Task: estimate the GGA-PBEsol result for IrPt$_3$Al$_6$ in P3m1, #156.
Answer: ρ 9.893 g cm⁻³, mean nearest-neighbour distance 2.508 Å, a 4.183 Å, c 10.40 Å and mean distance d$_{avg}$ of the 11 nearest atoms from the Ir site 2.670 Å